Calculated properties

AlCl3 on the mono-H-terminated diamond(100)-(2×1) surface, one H per dimer atom, not dissociated, surface concentration 0.99E14 cm-2 by RPA@PBEsol//r2SCAN+rVV10 (remark: not checked against measurements; counts from the monomer, though the vapour can be largely dimers) => adsorption energy E_ads (negative = exothermic) -0.28 eV
NH adsorbed on β-Si3N4(0001) with 6.0 NH2 and 6.0 NH per nm², not dissociated, surface concentration 0.67E14 cm-2 by ωB97M-V//r2SCAN+rVV10 (remark: not checked against measurements; at best metastable, as a reacted form is lower in r2SCAN+rVV10) => adsorption energy E_ads (negative = exothermic) -1.24 eV
hexafluoroacetylacetone (enol) adsorbed on amorphous SiO2 with 4.1 OH per nm², not dissociated, surface concentration 0.69E14 cm-2 by rev-vdW-DF2//r2SCAN+rVV10 (remark: the same calculation in r2SCAN+rVV10 missed its lab check; one small patch, and a learned potential made the glass; the surface is metastable, as it has a lower form) => adsorption energy E_ads (negative = exothermic) -0.80 eV
SiH2(NHtBu)2 adsorbed on Si0.5Ge0.5(100)-(2×1), with one Cl on each dimer atom, coverage 0.41 per nm², intact by ωB97M-V//r2SCAN+rVV10 (remark: not checked against measurements; one random arrangement of the alloy) => adsorption energy E_ads (negative = exothermic) -0.56 eV
CH2F2 adsorbed on Ru(0001), with a full layer of H in fcc hollows, coverage 0.99 per nm², intact by rev-vdW-DF2 (remark: not checked against measurements) => adsorption energy E_ads (negative = exothermic) -0.18 eV
atomic F adsorbed on Si-terminated tetragonal MoSi2(112) precovered with 12.1 F per nm², 1.24 nm² surface supercell by optB88-vdW//rev-vdW-DF2 (remark: the same calculation in rev-vdW-DF2 missed its lab check on clean surfaces; the surface itself rearranges; the layer rearranges into a higher form than its reference, and a lower one may exist; may include a further rebuilding of the surface) => E_ads (negative if bound) -4.76 eV, shift in adsorption energy vs. the clean surface (positive if weaker) 0.83 eV
RuCp2 adsorbed on bare rutile TiO2(110), not dissociated, surface concentration 0.87E14 cm-2 by HSE06-D3//r2SCAN+rVV10 (remark: not checked against measurements; depends on the slab's thickness) => adsorption energy E_ads (negative = exothermic) -1.01 eV
SiCl4 adsorbed on bare monoclinic HfO2(-111), coverage 0.76 per nm², intact by RPA@PBEsol//r2SCAN+rVV10 (remark: not checked against measurements; at best metastable, as a reacted form is lower in r2SCAN+rVV10) => adsorption energy E_ads (negative = exothermic) -1.52 eV
SiMe3(NMe2) adsorbed on W(110), with half a layer of O in threefold hollows (2×1), coverage 0.88 per nm², intact by rev-vdW-DF2 (remark: not checked against measurements) => adsorption energy E_ads (negative = exothermic) -0.72 eV
CF2 on the hydroxylated (-111) facet of monoclinic-phase ZrO2 bearing 4.5 bridging OH nm⁻², not dissociated, surface concentration 0.75E14 cm-2 by HSE06-D3//r2SCAN+rVV10 (remark: not checked against measurements; at best metastable, as a reacted form is lower in r2SCAN+rVV10) => adsorption energy E_ads (negative = exothermic) -1.75 eV
CH3I* on Mo(110) by r2SCAN+rVV10//rev-vdW-DF2 (remark: the same calculation in rev-vdW-DF2 missed its lab check) => E_ads (negative if bound) -1.42 eV, formation energy (gas-phase references: CH4, HI, H2) -0.69 eV
AlMe3 adsorbed on Si(111), with one OH on each top Si atom, not dissociated, surface concentration 0.87E14 cm-2 by HSE06-D3//r2SCAN+rVV10 (remark: not checked against measurements; an idealized termination; counts from the monomer, though the vapour can be largely dimers) => adsorption energy E_ads (negative = exothermic) -1.15 eV
SiI3CH3 adsorbed on Si-terminated ZrSi2(021) (axes c < a < b) by RPBE//rev-vdW-DF2 (remark: the same calculation in rev-vdW-DF2 missed its lab check) => E_ads (negative if bound) 0.60 eV, E_f (vs. CH4(g), SiH4(g), HI(g), H2(g)) -0.98 eV
DMAC (AlMe2Cl) on bare AlN(10-10), not dissociated, surface concentration 1.08E14 cm-2 by RPBE-D3//r2SCAN+rVV10 (remark: not checked against measurements; counts from the monomer, though the vapour can be largely dimers; at best metastable, as a reacted form is lower in r2SCAN+rVV10) => adsorption energy E_ads (negative = exothermic) -3.10 eV
Si2H6 adsorbed on the Si-terminated CoSi2(111) surface precovered with 16.1 Si atoms/nm², 1.12 nm² surface supercell by r2SCAN+rVV10//rev-vdW-DF2 (remark: the same calculation in rev-vdW-DF2 missed its lab check on clean surfaces) => E_ads (negative if bound) -0.34 eV, shift in adsorption energy vs. the clean surface (positive if weaker) -0.01 eV
TiI4 adsorbed on Al-terminated Al3Ti(110) by RPBE//rev-vdW-DF2 (remark: the same calculation in rev-vdW-DF2 missed its lab check) => E_ads (negative if bound) -1.05 eV, E_form (ref. Ti(s), HI(g), H2(g)) -5.42 eV